Calculated properties

formula & symmetry & system & functional & remark & result \\
\hline
Si$_2$SeS$_3$ & Cm & F-for-Se substitution (F$_{\mathrm{Se}}$) & HSE06 & - & ε(+/0) − E$_v$ 1.37 eV; E$_c$ − ε(+/0) 2.12 eV; ε(0/-) − E$_v$ 2.44 eV; E$_c$ − ε(0/-) 1.05 eV \\
RhO2 & P42/mnm & (110) surface, ending in O over Rh2O2 & r2SCAN & - & E$_{vac}$ − E$_F$ 6.5 eV \\
BaMg2(BO3)2 & P-1 & (001) surface, ending in MgO over B & r2SCAN & - & Δz of surface O (positive away from the slab center) -1.05 Å; Δz of surface Mg (positive away from the slab center) -0.28 Å \\
Sn$_2$InBi$_3$Se$_8$ & C2/m & Li-for-Sn substitution (Li$_{\mathrm{Sn}}$) & HSE06 & - & ε(+/-) − E$_v$ 0.25 eV; E$_c$ − ε(+/-) 0.40 eV \\
SnB$_2$O$_3$F$_2$ & P31m & Be-for-B substitution (Be$_{\mathrm{B}}$) & r²SCAN+rVV10 with HSE06 band edges & further charges may be stable & ZPL of the conduction-band-to-defect transition (initial charge state 0) 4.41 eV; Franck-Condon shift d$_{FC}$ for capture of an electron by a center of charge 0 1.17 eV; average vibrational quantum for electron capture by a centre of charge 0 81 meV; lower bound on the electron–phonon coupling strength (Huang–Rhys S) for electron capture at defect charge 0 14.4; classical barrier for electron capture by multiphonon emission at a center of charge 0 2.25 eV; emission maximum assuming radiative electron capture by a center of charge 0 3.24 eV \\
AgZn2InS4 & I-42m & Al on Zn's site, in the growth that favours it most & r²SCAN with HSE06 band edges & - & defect formation energy ΔH$_D$,q (q = +1, E$_F$ = E$_V$) -0.98 eV; defect formation energy ΔH$_D$,q (q = 0, E$_F$ = E$_V$) 1.17 eV \\
InAlN2 & Pna21 & N on In's site, in equilibrium with the phases into which the crystal would decompose & r²SCAN with HSE06 band edges & - & energy of defect formation with the Fermi level at the gap centre 6.78 eV \\
Ba3CdTa2O9 & P-3m1 & O vacancy, site 6i at 0.18 0.82 0.69, in the growth that favours it most & r²SCAN with HSE06 band edges & further charges may be stable & defect formation energy ΔH$_D$,q (q = +2, E$_F$ = E$_V$) -4.80 eV; defect formation energy ΔH$_D$,q (q = +1, E$_F$ = E$_V$) -1.34 eV; defect formation energy ΔH$_D$,q (q = 0, E$_F$ = E$_V$) 2.00 eV; defect formation energy ΔH$_D$,q (q = -1, E$_F$ = E$_V$) 7.18 eV \\
InGa3O6 & P-1 & interstitial H, in the growth that favours it most & r²SCAN with HSE06 band edges & - & defect formation energy ΔH$_D$,q (q = +1, E$_F$ = E$_V$) -2.23 eV; defect formation energy ΔH$_D$,q (q = 0, E$_F$ = E$_V$) 1.50 eV \\
Sr2AuAl7 & P4mm & (001) surface, ending in Sr over Al & r2SCAN & - & E$_{vac}$ − E$_F$ 2.1 eV \\
Sc2Te & Pnma & - & r2SCAN & - & shortest Sc–Te distance 2.86 Å \\
calcium monoaluminate & P2$_1$/c & Al on the Ca site (Al$_{\mathrm{Ca}}$), at (0.0, 0.21, 0.13), Wyckoff 4e, for the growth condition that minimizes the defect's E$_f$ & r²SCAN with HSE06 band edges & - & defect formation energy ΔH$_D$,q (q = +1, E$_F$ = E$_V$) -2.12 eV; defect formation energy ΔH$_D$,q (q = 0, E$_F$ = E$_V$) 3.27 eV; defect formation energy ΔH$_D$,q (q = -1, E$_F$ = E$_V$) 8.79 eV \\
BaCaMgSbP & Cmc21 & Mg vacancy, in the growth that favours it most & r²SCAN+rVV10 with HSE06 band edges & further charges may be stable & energy of defect formation with the Fermi level at the gap centre 1.75 eV \\
β-tellurium(IV) oxide(106) surface & - & outermost layer 0.5 O (out of TeO), subsurface Te$_{0.5}$O$_{0.5}$ (out of TeO$_2$), a half layer of O, 0.5 O (out of TeO$_2$), 0.5 Te (out of TeO), a half layer of TeO, a half layer of TeO$_2$, a half layer of O, a half layer of O, a half layer of TeO$_2$, a half layer of TeO, Te$_{0.5}$O (out of TeO), TeO$_{1.5}$ (out of TeO$_2$), O, a half layer of O, Te$_{0.5}$O$_{1.5}$ (out of TeO$_2$), TeO$_{0.5}$ (out of TeO) and TeO & r²SCAN+rVV10 & - & specific surface energy 0.3 J m-2 \\
AgRb$_2$AsS$_4$(001) surface & P$\bar{1}$ & outermost layer Ag, subsurface 2 S & r²SCAN+rVV10 & - & scalar surface stress ½ Tr f (positive if tensile) 0.4 N/m \\
Nb$_2$S$_3$ & P2$_1$/m & - & r2SCAN & - & shortest Nb–S distance 2.39 Å \\
Pb$_3$Ca(110) surface & Pm$\bar{3}$m & outermost layer a half layer of Pb, subsurface CaPb & r2SCAN & - & E$_{vac}$ − E$_F$ 3.6 eV \\
monoclinic zirconium(IV) oxide & P2$_1$/c & La-La pair (La$_{\mathrm{Zr}}$–La$_{\mathrm{Zr}}$) & r2SCAN & - & metastable ε(-/2-) − E$_v$ 0.32 eV \\
tetragonal dimagnesium cobalt pentahydride(201) surface & - & outermost layer 2 H (out of CoH$_4$), subsurface a half layer of Mg$_2$H$_2$, CoH$_2$ (out of CoH$_4$) and 2 Mg, from the bulk band edges & r2SCAN & - & ionization energy 3.6 eV \\
lithium orthogermanate & Cmcm & interstitial H (H$_{\mathrm{i}}$) & r²SCAN with HSE06 band edges & - & ε(+/-) − E$_v$ 4.42 eV; E$_c$ − ε(+/-) 1.77 eV \\
SrCu(OH)$_4$·H$_2$O(100) surface & P2/c & outermost layer a half layer of O, subsurface H and H & r2SCAN & - & Δz of surface O (positive away from the slab center) -0.46 Å \\
Cu$_3$AsS$_{3.583}$Se$_{0.417}$ & I$\bar{4}$2m & disordered solid solution & r2SCAN & - & mixing enthalpy 3.0 meV/atom; regular-solution interaction parameter 0.064 eV per shared site; calculated density 4.65 g/cc; relative volume deviation from Vegard's law 0.0 % \\
ScAsS$_3$ & Pnma & As on the S site (As$_{\mathrm{S}}$), 4c position, (x, y, z) = (0.3, 0.25, 0.21), growth chemical potentials minimizing the defect's E$_{form}$ & r²SCAN+rVV10 with HSE06 band edges & - & defect formation energy ΔH$_D$,q (q = +1, E$_F$ = E$_V$) 0.46 eV; defect formation energy ΔH$_D$,q (q = 0, E$_F$ = E$_V$) 1.14 eV; defect formation energy ΔH$_D$,q (q = -1, E$_F$ = E$_V$) 2.19 eV \\
elemental chromium & Im$\bar{3}$m & Cu as a dilute alloying solute & r2SCAN & it replaces Cr & enthalpy of dissolution of the solute from its elemental form 0.97 eV; enthalpy of solution at saturation 0.97 eV; volume change 2.9 Å³ per solute atom; magnetic moment m of the solute 0.3 μB \\